{"compound": "Ti2Fe4O9", "space_group": "No. 9", "method": "r2SCAN", "bulk modulus [GPa]": 196}